Calculated properties

compound  symmetry  system  theory  remark  result
cation-codoped polar orthorhombic HfO2 containing Sc (6.25% of cation sites) and P (6.25% of cation sites)  -  fully relaxed, one Hf28Sc2P2O64 SQS, uniform shift-across (SA) switching path through Pbcm, O passing through the cation planes  HSE06 on r²SCAN+rVV10 geometries  not checked against measurements  polarization switching barrier 201.2 meV per formula unit
antipolar orthorhombic (Pbca) HfO2 doped with 3.12 cat.% Sr, charge-compensated by oxygen vacancies on 1.56% of the O sites  -  lattice-matched to the polar phase's (001) plane under +2% biaxial strain, own minimum-energy orientation, cation disorder from a single Hf31SrO63 SQS  GGA-PBEsol  not checked against measurements  smallest of the three pseudocubic lattice parameters 4.931 angstrom; intermediate pseudocubic lattice constant 5.123 angstrom; pseudocubic long-axis length 5.345 angstrom
CH2N(CH2)CH2CH2N(ads) on Ni2Al3(10-11) with Al termination  -  -  r²SCAN+rVV10//rev-vdW-DF2  the same calculation in rev-vdW-DF2 missed its lab check  formation energy relative to CH4(g), NH3(g) and H2(g) 2.29 eV
amorphous ternary oxide containing indium and gallium in a mole ratio of 1 to 5  -  Ga atom (neighbours O at 1.83, 1.86, 1.91 and 1.93 Å; nearest metal Ga at 2.72 Å; 2.26 Å from the defect) at an O vacancy (charge +2; the missing O was bonded to 3 Ga; nearest metals Ga at 1.8 Å, Ga at 2.3 Å, Ga at 2.4 Å, Ga at 2.5 Å and In at 3.5 Å)  r²SCAN ΔSCF  not checked against measurements; a learned potential made the glass; without the cell's charged background, about 0.2 eV higher per unit of positive charge  E_B(Ga 2p) − ⟨E_B(Ga 2p, defect-free film)⟩ 0.99 eV
adsorbate-free wurtzite-structure ZnO(10-10)  -  ordered monolayer of the thiol C12H10S (R-SH → RS* + H*, R = biphenyl-4-yl, H* on a surface anion)  BEEF-vdW on rev-vdW-DF2 geometries  this kind of calculation missed its lab check  packing density with the lowest energy per molecule among 2.39, 2.98 and 3.98 2.98 molecules/nm²
gaseous ScCp2(SiH3)  -  name: bis(cyclopentadienyl)(silyl)scandium  r²SCAN-D4//ωB97X-D3(BJ)  not checked against measurements  vertical ionization energy 7.43 eV; adiabatic IP (cation undergoes rearrangement) 6.84 eV; vertical electron affinity 0.56 eV; adiabatic EA 0.85 eV; vertical detachment energy (VDE) of the anion 0.81 eV
amorphous 2:1:3 indium-gallium-zinc oxide  -  hydroxyl's H at an O vacancy holding two H (charge +2)  LAK on r²SCAN geometries  such values missed their lab check, which had only other elements; a learned potential made the glass; some sites include a lasting rearrangement of the glass  ²H nuclear quadrupole coupling constant C_Q (mean absolute value, 7 sites) 0.213 MHz; unsigned quadrupolar coupling C_Q of the ²H nucleus, lowest value among 7 sites 0.114 MHz; largest absolute ²H quadrupole coupling constant C_Q among 7 sites 0.301 MHz; variability (1 SD) in the magnitude of the ²H QCC (C_Q) across 7 sites 0.068 MHz
pristine InP(110)  -  reaction H2O(g) → OH* + H* (dissociative adsorption; OH goes to the In atom and H to the P atom) at two bonded surface atoms (bare In and bare P), lateral cell size 1.47 nm²  transition-state theory on rev-vdW-DF2//r²SCAN+rVV10  r2SCAN+rVV10 missed its lab check on barriers  log10 reaction rate (s⁻¹ per free site, from the gas, 1 Torr, 400 °C) -0.6; log10 reaction rate (s⁻¹ per free site, from the gas, 1 Torr, 550 °C) 0.0; log10 reaction rate (s⁻¹ per free site, from the gas, 1 Torr, 700 °C) 0.5; log10(k/s⁻¹) from the adsorbed state at 400 °C 3.9; log10(k/s⁻¹) from the adsorbed state at 550 °C 5.5; log10(k/s⁻¹) from the adsorbed state at 700 °C 6.6
β-silicon nitride  P6_3/m  Mg substitutional on Si complexed with a Mg substitutional on Si, ground-state structure at each charge state q  HSE  the pair may not be bound; the supercell may bias an open shell's anisotropy; not checked against measurements  P_min (q = -3, E_F at VBM), lowest principal value of the elastic dipole tensor P_ij (P > 0 for expansion) 25.0 eV; intermediate principal component of the defect elastic dipole in charge state -3, Fermi energy at the valence-band maximum, positive for a defect that expands the host 34.7 eV; largest eigenvalue of the defect force-dipole tensor at charge -3, with the Fermi level at the valence band edge (positive when the defect expands the lattice) 37.7 eV
silicon-I  -  Pt interstitial defect, net magnetization 1 μB (q = +1), 0 μB (q = 0)  HSE06 + one-dimensional multiphonon theory  from an extrapolated curve; near or past the s-wave limit, so it only shows fast capture; such values missed their lab check badly, and real capture can be far faster  hole capture cross section by direct multiphonon emission at 150 K for the defect in charge state 0 3.1e-14 cm²
hydroxylated α-cristobalite SiO2(101) (single silanols, 4.9 OH/nm²)  -  band of the rock of CH2 bonded to two C (the 4th highest in wavenumber of 5 such; one mode per cell) at the reacting site after the step O-H* + Ir(EtCp)(cod) → O-Ir(cod)* + EtCpH (cod = 1,5-cyclooctadiene), A_cell = 1.6 nm²  GGA-PBEsol  not checked against measurements; another conformer than in r2SCAN+rVV10; the product may have lower forms; rough, from few k-points  in-plane IR intensity per cell (x + y) 2.8 km/mol
ferroelectric orthorhombic hafnium oxide  -  Ti substitutional on Hf complexed with a F substitutional on O, charge -1, spin 1, on the O site with 3 Hf at a mean 2.10 Å, about C1 symmetry, nucleus: Ti with 6 O at 2.16 to 2.39 Å and 1 F at 2.20 Å, part of the defect and with the most spin  HSE  transition-metal guests' couplings missed their lab check; the electron may be partly the host's own; the orbital term is left out, and may be large  axial component of the ⁴⁷Ti hyperfine tensor, (A∥ − a_iso)/2 -2.38 MHz